We ran DFT (PBEsol) on the band of the antisymmetric C-H stretch of CH3 bonded to N (2 modes per cell) at the reacting site after the step SiMe3(NMe2) → SiMe3* + NMe2* on bare Cu(111) (0.9 nm² cell) (remark: the product may have lower forms) and found that its mean length of the stretching bonds is 1.111 Å.

We ran transition-state theory on HSE06-D3(BJ)//r2SCAN+rVV10 with a CCSD(T) cluster correction on the reaction Ge-O-H* + GaMe3 → Ge-O-GaMe2* + CH4 (next cycle's ligand exchange; following O-H* + GeCl4 → O-GeCl3* + HCl and then O-GeCl3* + H2O → O-GeCl2(OH)* + HCl and then O-GeCl2(OH)* + H2O → O-GeCl(OH)2* + HCl and then O-GeCl(OH)2* + H2O → O-Ge(OH)3* + HCl; the grafted Ge is bonded to one O of the surface) on OH-terminated α-cristobalite SiO2(101) with 4.9 OH nm⁻² as single silanols (1.63 nm² cell) (remark: r2SCAN+rVV10 missed its lab check on barriers) and found that its log10 of the rate of crossing the barrier in s⁻¹ (from the gas at 1 Torr, per free site, 100 °C) is -0.4, its log10 of the rate of crossing the barrier in s⁻¹ (from the gas at 1 Torr, per free site, 200 °C) is -0.3, its log10 of the rate of crossing the barrier in s⁻¹ (from the gas at 1 Torr, per free site, 300 °C) is -0.2, its log10 of the rate of crossing the barrier in s⁻¹ (from the gas at 1 Torr, per free site, 400 °C) is -0.2, its log10 of the rate constant of crossing the barrier in s⁻¹ (from the adsorbed state, 100 °C) is 1.5 and its log10 of the rate constant of crossing the barrier in s⁻¹ (from the adsorbed state, 200 °C) is 3.9.

We ran harmonic transition-state theory on RPBE//rev-vdW-DF2 on the bond-breaking step that turns adsorbed SiF2I2 into adsorbed SiFI2 plus fluorine adatom on Co/Si-terminated CoSi2(110) (remark: the path may rise further; only an estimate, as no saddle converged) and found that its log10 of the backward rate constant in s⁻¹ (300 °C, per site at unit coverages) is 5.9 and its log10 of the reaction probability per collision from the gas (300 °C) is -7.4.

We ran r2SCAN meta-GGA on the Mg–N complex (MgIn–NO) in bixbyite In2O3 (charge +1, C1 symmetry, atom: the defect's Mg, with 5 O and 1 N as neighbours) and found that its single-atom (Einstein) wavenumber (stiffest axis, with all other atoms held) is 378 cm-1, its single-atom (Einstein) wavenumber (middle axis, with all other atoms held) is 345 cm-1 and its single-atom (Einstein) wavenumber (softest axis, with all other atoms held) is 296 cm-1.

When Au replacing Ge at a full screw dislocation in Ge in Fd-3m, #227 (Burgers vector 1/2⟨110⟩, line along ⟨110⟩, core structure: glide set, reconstructed with a double period, one defect per 16.1 Å of line) is calculated with r2SCAN meta-GGA (remark: this method missed its lab check in Si; the clean dislocation would itself be charged), the binding energy to the dislocation (positive if they attract, charge -1) is 1.40 eV.

When a Zn atom (bonded to 4 O at 1.93 to 1.99 Å) in amorphous In-Ga-Zn oxide (In:Ga:Zn = 1:1:4) (defect-free, quenched sample 6) is calculated with HSE06 on r2SCAN geometries (remark: such values missed their lab check; a learned potential made the glass), the quadrupole coupling C_Q of ⁶⁷Zn is 12.0 MHz.

We ran r2SCAN+rVV10 on a perovskite cell of 8 SrZrO3 units with 4 of its zirconium atoms replaced by hafnium (one quasi-random cell, stress-free, space group P-1) (remark: not checked against measurements) and found that its share of O in the valence band edge is 0.94, its share of Zr in the conduction band edge is 0.58, its share of Hf in the conduction band edge is 0.26, its share of Sr in the conduction band edge is 0.09 and its share of O in the conduction band edge is 0.07.

When Ca on Y's site next to N on O's site in cubic Y2O3 in Ia-3 (charge +2, spin 1, on the Y site with 6 O at a mean 2.28 Å, about C1 symmetry, nucleus: Y with 6 O at 2.16 to 2.63 Å, 3.4 Å from the atom with the most spin) is calculated with r2SCAN on HSE06 geometries, the net spin on the atom (in its Voronoi cell) is 0.006 electrons.

We ran RPBE//rev-vdW-DF2 on NH3 adsorbed on Rh(111) precovered with 1.9 (MeCp) per nm² (1.57 nm² cell) (remark: the same calculation in rev-vdW-DF2 missed its lab check on clean surfaces) and found that its adsorption energy (negative if bound) is -0.20 eV.

We ran TASK on r2SCAN geometries on InGaZnO4 (R3m) with W on 6.25% of the Zn sites (7.7×10²⁰ cm⁻³) (crystal with Ga and Zn in separate layers, periodic array of neutral dopants, at the undoped r2SCAN lattice, site symmetry 3m, no spin-orbit coupling) (remark: not checked against measurements) and found that its shift of the valence band edge on doping (aligned at the host's cores) is -0.086 eV, its spectral weight kept by the valence band edge is 77 %, its share of the valence band edge on W is 0.2 %, its spin splitting of the valence band edge (minority minus majority) is 0.003 eV, its shift of the conduction band edge on doping (aligned at the host's cores) is -0.101 eV and its spectral weight kept by the conduction band edge is 99 %.

We ran r2SCAN+rVV10 on a surface Hf atom (bonded to 6 O, and to O of the adsorbate; 1.6 Å below the adsorbate-free surface's top heavy atom; one of 2 alike) beside intact adsorbed SO2 on hydroxylated m-HfO2(-111) slab with 2.3 singly coordinated and 2.3 bridge-bonded OH groups per nm² of surface (coverage 0.76 per nm²) and found that its shortest bond length Hf-O is 2.02 Å, its longest bond length Hf-O is 2.51 Å and its bond length Hf-O (to the adsorbate) is 2.25 Å.

We ran transition-state theory on HSE06//r2SCAN+rVV10 with r2SCAN+rVV10's prefactor on a single Ga atom adsorbed on Si(111) with a monolayer of H (one atop each top-layer Si atom) (remark: the same calculation in r2SCAN+rVV10 missed its lab check on barriers; the program warned about an electronic state; only a scale, as the barrier is under 3 kT) and found that its rate per path of hopping in the easiest direction (25 °C) is 1e+11 s⁻¹, its rate per path of hopping in the easiest direction (100 °C) is 1.8e+11 s⁻¹, its rate per path of hopping in the easiest direction (250 °C) is 3.4e+11 s⁻¹ and its rate per path of hopping in the easiest direction (400 °C) is 4.8e+11 s⁻¹.

We ran PBE0-D3(BJ)/SMD//B3LYP-D4 on OH⁻-mediated Hf–O bond scission in the HfO2 model cluster HfF3-OHf(OH)3 in water (3 further explicit waters, etchant at 1 mol/L, hydrolysis) (remark: this method missed its lab check; includes the metal's uptake of water; the metal may hold too few waters; forms with a further bridge, which can be much lower, were left out) and found that its Gibbs energy of the reactant complex relative to the separated reactants (25 °C) is -156.8 kJ/mol, its Gibbs energy of the transition state relative to the separated reactants (Hf-O breaks, 25 °C) is -94.7 kJ/mol and its Gibbs energy of the product complex relative to the separated reactants (25 °C) is -118.8 kJ/mol.

We ran r2SCAN meta-GGA on silicon on Mo sites in the tetragonal MoSi2(110) / Ta-terminated WC-type TaN(0001) coincidence interface (one antisite atom per 0.71 nm², matched at 4:9 surface cells, rotated by 0.1°, TaN strained by 2.8% and 2.5%) (remark: not checked against measurements; an idealized interface, with no sites tried inside the TaN; the host has moments that may be an artifact; the conductor would break within itself first) and found that its free-surface segregation energy from a substitutional site in bulk MoSi2 (negative if bound) (antisite atom on the TaN fracture surface) is -4.90 eV.

When one triplet O2 molecule in amorphous TiO2 network (at one cell's bottleneck, in a ring of 5 Ti and 5 O atoms, centred 1.63 Å from the nearest atom of the undisturbed glass, closest contact O to O 2.26 Å) is calculated with r2SCAN on r2SCAN+rVV10 geometries (remark: not checked against measurements; a learned potential made the glass; bonds of the glass change; the search can miss sites where the gas takes an electron or reacts), the barrier to permeation (highest point of the easiest path through the glass, relative to the free gas) is 2.87 eV and the barrier to diffusion (highest point of the easiest path through the glass, relative to the lowest site) is 2.50 eV.

We ran PBEsol ΔSCF on r2SCAN+rVV10 geometries on a Cl atom (bonded to Si) of intact adsorbed SiMe2Cl2 on p(2×2)-O/Ir(111) (0.25 ML, fcc hollow) (coverage 0.98 per nm²) (remark: not checked against measurements; at best metastable, as a reacted form is lower; the hole is probably overscreened in this small cell) and found that its core-level Cl 2p3/2 binding-energy shift (relative to Cl bonded to Si in gaseous SiMe2Cl2, after adding the adsorbate-free surface's work function) is -0.38 eV.

When RuH2(PF3)3 + Si2H6 → RuH2(SiH3)2(PF3)3 (gas phase, oxidative addition) is calculated with transition-state theory with Eckart tunneling on r2SCAN-D4//ωB97X-D3(BJ) (remark: the same calculation in ωB97M-V missed its lab check on rates; overstated, as the saddle lies below the reactants; may be far slower at low pressure), the log10 of the rate constant in cm³ molecule⁻¹ s⁻¹ (100 °C, high-pressure limit) is -13.0, the log10 of the rate constant in cm³ molecule⁻¹ s⁻¹ (200 °C, high-pressure limit) is -13.5, the log10 of the rate constant in cm³ molecule⁻¹ s⁻¹ (300 °C, high-pressure limit) is -13.8 and the log10 of the rate constant in cm³ molecule⁻¹ s⁻¹ (400 °C, high-pressure limit) is -14.0.

We ran r2SCAN on r2SCAN+rVV10 geometries on a surface N atom (bonded to 3 Ga, and to Ga of the adsorbate; level with the adsorbate-free surface's top heavy atom; one of 2 alike) beside reacted GaMe3 (split into CH3Ga (on Ga and N) and 2 × CH3 (on Ga)) on bare (10-10) face of GaN (coverage 1.01 per nm²) (remark: other products may be lower) and found that its Bader charge of N (ground state) is -1.61 e and its Bader charge of N (with the core hole, counting its charge) is -1.35 e.

We ran r2SCAN+rVV10 on the reaction AlMe3 → AlMe2* + Me* (dissociative adsorption) on Co(0001) clean surface (0.84 nm² cell) (remark: other bonds change too) and found that its Bader charge of the reacting Al atom at the transition state is 2.16 e and its Bader charge of the reacting C atom at the transition state is -0.62 e.

When interstitial lithium at an intrinsic stacking fault on the (111) plane of C in Fd-3m, #227 (charge +1, relative to its lowest site in the bulk) is calculated with HSE06 on r2SCAN geometries (VASP) (remark: not checked against measurements), the site energy (1.0 Å from the fault's middle, beside 6 C) is -0.989 eV.

We ran r2SCAN meta-GGA on a Zn atom (bonded to 4 O; 3.40 Å from the defect) at an O vacancy (charge +2; the missing O was bonded to 1 Ga and 2 Zn; nearest metals Zn at 1.9 Å, Ga at 2.4 Å, Zn at 2.4 Å, Ga at 2.7 Å and Zn at 2.8 Å) in amorphous gallium-zinc oxide (1:1 Ga:Zn) (remark: such values missed their lab check; a learned potential made the glass) and found that its quadrupole coupling C_Q of ⁶⁷Zn is -18.7 MHz and its field-gradient asymmetry η is 0.13.

When an O atom (bonded to 1 In and 2 Ga at 1.83 to 2.16 Å) in amorphous In-Ga oxide (In:Ga = 1:5) (defect-free, quenched sample 8) is calculated with r2SCAN meta-GGA (remark: such values missed their lab check; a learned potential made the glass), the quadrupole coupling C_Q of ¹⁷O is 5.84 MHz and the field-gradient asymmetry η is 0.13.

When the gas-phase dissociative ionization e⁻ + ZrCp(NH2)2 → Zr(NH2)2 + Cp⁺ + 2 e⁻ is calculated with CCSD(T)//ωB97X-D3(BJ) (remark: not checked against measurements; a ground state's spin is unsure), the thermochemical threshold energy at 0 K is 13.09 eV.

We ran harmonic transition-state theory on optB88-vdW//rev-vdW-DF2 on the elementary step Hf(CH3O)* + * → Hf* + CH3O* on HfN(100) (Hf/N termination) (remark: the same calculation in rev-vdW-DF2 missed its lab check on barriers) and found that its log10 of the forward rate constant in s⁻¹ (200 °C) is -1.1, its log10 of the forward rate constant in s⁻¹ (300 °C) is 1.2, its log10 of the forward rate constant in s⁻¹ (400 °C) is 2.9 and its log10 of the backward rate constant in s⁻¹ (300 °C, per site at unit coverages) is 6.8.